Simulation summary

## Cr2Bi (I4/mmm, No. 139)
DFT-PBEsol results
remark: doubtful
formation enthalpy: 0.74 eV atom⁻¹

## ordered PtS0.5Se1.5, freestanding sheet
PET-OMAD-S (machine-learned potential) results
formation enthalpy: -0.38 eV atom⁻¹